First-principles data

## Fe₂Au₅As₃ in Fmmm, no. 69
r2SCAN+rVV10 results
largest atomic moment: 2.98 μB
magnetisation: 0.00 T
size of the spin polarisation at Fermi level: 0.00 %
lead of parallel spins over the best other order: -88 meV per magnetic atom

## Y3Rh2Sb3 in P21/m
r2SCAN results
volume: 24 Å³/atom

## K₃OsNb₂O₆(BO₃)₂ in Amm2, no. 38
r2SCAN results
shear modulus: 60 GPa
Young's modulus: 160 GPa

## Fe₂₁Ga₇O₄₀ in C2, no. 5
r2SCAN+U results
largest atomic moment: 3.94 μB
magnetisation: 0.81 T
lead of parallel spins over the best other order: -156 meV per magnetic atom

## rubidium ferrite (RbFeO₂) in P2₁/c, no. 14
r2SCAN+U results
bulk modulus: 59 GPa

## GaZr₃N₅ in Cmcm, no. 63
r2SCAN results
energy of formation: -1.4 eV/atom

## Ag₃RhHfO₅ in C2/m, no. 12
r2SCAN results
volume: 15 Å³/atom

## Ni₂Pd₂PtAg in P4/mmm, no. 123
r2SCAN results
density: 12.51 g/cm³
cohesive energy: 4.39 eV/atom
states at Fermi level: 0.86 per eV per atom

## Ni₂Al₂O₅ in C2/m, no. 12
r2SCAN+U results
energy of formation: -2.4 eV/atom

## tin carbide (SnC) in P2₁/m, no. 11
r2SCAN+rVV10 results
energy of formation: 0.1 eV/atom

## NiAlAsSe in P3m1, no. 156
PET-MAD, harmonic, on a structure that the potential relaxed and DFT didn't results
lowest optical phonon at Γ (negative if imaginary) by a learned potential: 11 cm⁻¹
highest phonon at Γ without the LO shift by a learned potential: 475 cm⁻¹
lowest phonon among the waves that double the cell (negative if imaginary) by a learned potential: 5 cm⁻¹
most imaginary phonon (negative, or 0 if there is none) by a learned potential: 0 cm⁻¹
top of the phonon spectrum by a learned potential: 475 cm⁻¹
mean phonon frequency by a learned potential: 197 cm⁻¹

## MnIr₃O₈ in Immm, no. 71
r2SCAN results
density: 10.21 g/cm³
cohesive energy: 5.14 eV/atom
states at Fermi level: 0.353 per eV per atom

## BaGa₄ in I4/mmm, no. 139
r2SCAN results
shear modulus: 36 GPa
Young's modulus: 89 GPa

## Ca₂CuTaO₆(012) in P2₁/c, no. 14
r2SCAN results
remark: may be polar
surface energy: 1.4 J/m2

## FeZrF₇ in P4/mbm, no. 127
r2SCAN+U+rVV10 results
theoretical least direct gap: 3.91 eV

## Ca3CuOsO6 in R-3c
derived from the RPA on the spins' coupling (on r2SCAN+U's orbitals) results
lead of the best antiparallel order over parallel spins by the RPA: 11 meV per magnetic atom

## In4Sn3O12 in R3
r2SCAN results
electronic permittivity by r2SCAN: 4.52

## ScTi₁₄FeC₁₅H in I-4m2, no. 119
PBEsol results
largest atomic moment: 1.20 μB
magnetisation: 0.05 T
size of the spin polarisation at Fermi level: 23 %
lead of parallel spins over the best other order: 7 meV per magnetic atom

## FeGeTe in C2/m
r2SCAN results
energy of formation: 0.2 eV/atom

## RbAgF₃(310) in Pm-3m, no. 221
r2SCAN results
surface energy: 0.5 J/m2

## NdYSc₂O₆ in Pm, no. 6
r2SCAN results
energy of formation: -3.7 eV/atom

## Ba4Ti3Si(BO3)8 in R-3c
r2SCAN+rVV10 results
volume: 12 Å³/atom

## InSiPS₂ in P2₁/c, no. 14
r2SCAN+rVV10 results
net moment: 0.0 μB/atom

## GaZrO4 in C2/m
r2SCAN results
volume: 12 Å³/atom

## Ca₂Mg₃CdNiS₇ in R3m, no. 160
HSE06 results
remark: the magnetic order is undecided
net moment: 0.1 μB/atom

## Fe₇CoAlSn in R3m, no. 160, compare: mixture
PBEsol results
volume in PBEsol: 11.82 Å³ per atom
formation energy in PBEsol: -0.048 eV per atom
largest moment on an atom in PBEsol: 2.53 μB

## Cu2Be2O5 in P21
r2SCAN results
remark: the magnetic order is undecided
largest atomic moment: 0.29 μB
magnetisation: 0.00 T
size of the spin polarisation at Fermi level: 0.00 %
lead of parallel spins over the best other order: -1 meV per magnetic atom

## FeCo₂B(011) in Pnma, no. 62
r2SCAN results
work function: 4.5 eV

## lithium orthoplumbate (Li₄PbO₄) in Cmcm, no. 63, (110) surface plane
r2SCAN results
surface energy: 0.5 J/m2

## ErScO₃ in Pnma, no. 62
HSE06 results
remark: 4f levels left out
theoretical least direct gap: 6.46 eV

## AuAl in P6₃/mmc, no. 194
the learned potential PET-MAD, at its own relaxed structure and not DFT's results
volume in a learned potential, at its own relaxed structure: 18.45 Å³ per atom
formation energy in a learned potential, at its own relaxed structures: -0.308 eV per atom
energy above rivals in a learned potential, at its own relaxed structures: 93 meV per atom
experiment: AuAl (β): formation enthalpy -77.4 kJ/mol

## niobium monoxide (NbO) in Pm-3m, no. 221, element: Li
derived from the filling of voids (the only filling that fitted) results
capacity on filling it with Li: 80 mAh/g